Simulation summary

Si substituting for Sc at the Σ11 (113)[1-10] symmetric tilt grain boundary in L12 Al3Sc, segregant areal density 0.9 nm^-2 | RPBE (remark: not checked against measurements) | ΔE_seg, most stable site, referenced to the like site in bulk Al3Sc (negative for binding): -1.13 eV